First-principles data

Compound  Symmetry  Method  Formation energy [eV per atom]  observed
CaMnSiS4  I-4, No. 82  DFT (r2SCAN)  -1.3  -
PbSnS2  P21/c, No. 14  r²SCAN+rVV10  -0.6  -
AcTaO4  Pbca, No. 61  DFT (r2SCAN)  -3.4  -
Li2GeSe3  Cc, No. 9  r²SCAN+rVV10  -0.9  -
Zn2In2RhVO9  Cm, No. 8  hybrid DFT (HSE06)  -1.7  -
KBaBi  P63/mmc  DFT (r2SCAN)  -0.9  -
ordered Hf0.25Ti0.75Nb  P-4m2, No. 115  DFT (PBEsol)  0.1  -
Sc3As2S  Immm, No. 71  DFT (PBEsol)  -1.6  -
RhNbO4  I41md  DFT (r2SCAN)  -2.1  -
t-aluminum fluoride  -  DFT (r2SCAN)  -3.8  AlF3 (hexagonal, R-3c): formation enthalpy = -1510.4 kJ/mol (298 K)
Sr8As5Br  I-4, No. 82  r²SCAN+rVV10  -1.5  -
Li2Pt2As  C2/c, No. 15  DFT (r2SCAN)  -0.6  -
FeGaRh2O6  R3, No. 146  r²SCAN+U  -1.4  -
Y4MgAg3  Im-3m, No. 229  r²SCAN+rVV10  -0.2  -
Rb3Cu5Se5  Imm2, No. 44  r²SCAN+rVV10  -0.6  -
ordered As2Te1.5S1.5  P1, No. 1  r²SCAN+rVV10  -0.1  -
Y4RhAl12  Im-3m, No. 229  DFT (r2SCAN)  -0.6  -
PdO2  Pbcn  r²SCAN+rVV10  -0.5  -
K5Co8S10  P1  DFT (r2SCAN)  -0.8  -
InGa3O6  R3  DFT (r2SCAN)  -2.0  -
LuHf2Be2Ge2  Immm, No. 71  DFT (r2SCAN)  -0.6  -
Ti3BeB5  Amm2  DFT (r2SCAN)  -0.9  -
ordered Mg2Cd0.5Zn0.5Sb0.5As1.5  P3m1, No. 156  DFT (r2SCAN)  -0.5  -
NaW3O8  Pmma  DFT (r2SCAN)  -2.2  -